Crystal; Symmetry; System; Method; Result
CuY6Cs5Se6S6; P321, trigonal; -; r²SCAN+rVV10; bulk modulus 33 GPa
Zr36Ni11BiN12 (zirconium nickel bismuth nitride); Pmm2, orthorhombic; -; DFT (r2SCAN); "energy above competing phases 17 meV/atom; states at Fermi level 0.54 per eV per atom"
Hf3AgTe (hafnium silver telluride); Cmcm, orthorhombic; (0 1 0) surface plane; r²SCAN+rVV10; surface energy 0.55 J/m2
Sn15RhMg7TlO40; P1, triclinic; -; hybrid DFT (HSE06); "computed band gap with spin-orbit coupling 1.69 eV; density 5.77 g/cm³; energy above competing phases 68 meV/atom"